First-principles data

- Cs1 I6 Mn1 Sc1 (space group P312, No. 149), -1.5% biaxial strain parallel to (0001): DFT-HSE06 computed electronic band gap 3.2 eV
- S7 Sn3 Te1 Ti1 (space group P3m1, No. 156), uniaxial [11-20] strain of +2.4%: DFT-HSE06 (remark: doubtful: the average over energy may be far from the value at the Fermi level itself, and can even change the other way) near-Fermi-level density of states (DOS, window half-width ≈ 0.4 eV) 0.169 states/eV per atom
- Ni3Cu7 (space group C2/m): DFT-r2SCAN V/N 11 Å3/atom
- Cu2 Ge1 Hg1 Se2 Te2 (space group C2, No. 5): DFT (LDA) (remark: doubtful: it includes the strain energy of another functional's geometry) E_f -0.1 eV atom⁻¹
- In2 Mg2 O5 (space group P63/mmc, No. 194): DFT-r2SCAN bulk elastic modulus 144 GPa
- K2VCl3F (space group Immm), spins alternating (110) planes: DFT-r2SCAN magnetic moment per atom 0.0 μ_B/atom
- Li1 P1 Sr1 (space group P63/mmc, No. 194), lattice fixed to that of SrLiAs: DFT-r2SCAN Voigt–Reuss–Hill shear modulus 32.80 GPa, E_VRH 75.29 GPa, elastic stiffness constant C11 85.55 GPa, elastic stiffness constant C12 15.06 GPa, elastic stiffness constant C13 14.32 GPa
- Ca2Co3Cd (space group R-3m), spins parallel: WC near-Fermi-level density of states (DOS, window half-width ≈ 0.2 eV) 0.725 states/eV per atom, electron spin polarization in an energy window around EF -41.73 %, highest spin moment of any atom 1.312 μB
- Mn2Fe3Sn3 (space group Pmmm): rMS-RPBEl magnetic moment per atom 1.8 μ_B/atom
- Pb1 S2 (space group Pnma, No. 62): DFT-r2SCAN E_f -0.3 eV atom⁻¹
- Bi1 Li1 Mn1 (space group P4/nmm, No. 129): DFT-PBEsol magnetic moment per atom 0.0 μ_B/atom
- Ga7AlTe8 (space group P3m1): rVV10 elastic stiffness constant C44 8.96 GPa, Poisson's ratio (Voigt–Reuss–Hill average) 0.260
- As3 La4 P1 Pd2 Pt2 (space group C2, No. 5), -1% biaxial strain parallel to (001): DFT-HSE06 computed electronic band gap 0.0 eV
- Ga1 In1 S3 (space group P61, No. 169), uniaxial [0001] strain of -3%: PET-OMat-S (machine-learned potential) V/N 25 Å3/atom
- AlB4As5 (space group Imm2): DFT-HSE06 (remark: doubtful: it includes the strain energy of another functional's geometry) E_f -0.1 eV atom⁻¹
- Ag1 Cu1 Pd7 Sn3 (space group Imm2, No. 44): MACE-MPA-0 (machine-learned potential) (remark: without LO-TO splitting) highest optical phonon frequency at Γ 176 1/cm
- Ta3Co4Ge2Si2 (space group Immm), on the lattice of Zr3Co4Ge2Si2: DFT-PBEsol bulk elastic modulus 160 GPa
- BiTe (space group Fm-3m): optB86b-vdW near-Fermi-level density of states (DOS, window half-width ≈ 0.4 eV) 0.777 states/eV per atom
- KAg3ZrSe2S2 (space group Cmm2): DFT-HSE06 computed lowest direct bandgap 2.928 eV, hole effective mass mh* harmonically averaged over directions 0.771 m0
- Cl1 F4 Ge2 I1 K2 (space group Pm, No. 6): DFT-PBEsol (remark: doubtful) hole effective mass mh* harmonically averaged over directions 0.624 m0
- Ga3 Mg1 Mn4 (space group R-3m, No. 166): DFT-PBEsol E_f 0.0 eV atom⁻¹
- Ag2 Cu2 Pd5 Sn3 (space group Imm2, No. 44): SOGGA near-Fermi-level density of states (DOS, window half-width ≈ 0.4 eV) 0.393 states/eV per atom
- Br2 Ga1 I1 (space group C2/m, No. 12): r²SCAN+D3(BJ) bulk elastic modulus 18 GPa
- Cu2B2S3Se (space group Pc), -1.5% uniaxial strain along [100]: DFT-HSE06 computed electronic band gap 2.5 eV
- C10H4F2O2Se (space group Pnma): r²SCAN+rVV10 V/N 11 Å3/atom
- Ag2 Ca1 Ga4 Y1 (space group Amm2, No. 38): DFT-r2SCAN length of lattice vector a 6.632 Å, lattice parameter b 4.554 Å, lattice parameter c 10.37 Å, D_calc 6.612 g/cm3, average nearest-neighbor distance ⟨dNN⟩ 2.733 Å, distance from yttrium to the closest atom in its first coordination shell 3.049 Å
- As2 Ge1 Pb1 (space group P-4m2, No. 115): PET-OMat-S (machine-learned potential) (remark: doubtful: the cell is unstable against strain in DFT) elastic stiffness constant C11 40.30 GPa, elastic stiffness constant C12 24.37 GPa, elastic stiffness constant C13 43.72 GPa, elastic stiffness constant C33 77.22 GPa, elastic stiffness constant C44 -19.83 GPa
- K2InGaTe4 (space group C2): DFT-HSE06 (remark: doubtful: the cells may differ in a second way, such as a distortion that only some of them made, so their differences needn't come from the stated change) energy relative to the I-4 ordering with 100% unlike pairs -4.027 meV atom⁻¹
- S2 Se1 Te1 Zn4 (space group I-42m, No. 121): DFT-PBEsol E_f -0.6 eV atom⁻¹
- L10 VRh, shear strain of +1.12% between the [110] and [001] directions: DFT-r2SCAN near-Fermi-level density of states (DOS, window half-width ≈ 0.2 eV) 1.040 states/eV per atom, ⟨vF⟩ 4.537 10⁵ m/s, strain energy 0.693 meV atom⁻¹, τ_shear 1.439 GPa
- Cl6 Cs2 Ta1 (space group P-3m1, No. 164): DFT-r2SCAN D_calc 4.029 g/cm3, average nearest-neighbor distance ⟨dNN⟩ 2.681 Å, length of lattice vector a 7.224 Å, lattice parameter c 6.014 Å, mean radius of the first coordination shell around the chlorine site 2.412 Å
- Ag1 Cu1 Ni4 (space group Amm2, No. 38): PET-OMat-S (machine-learned potential) frequency of the lowest Γ-point optical mode (negative values denote imaginary frequencies) 117.3 1/cm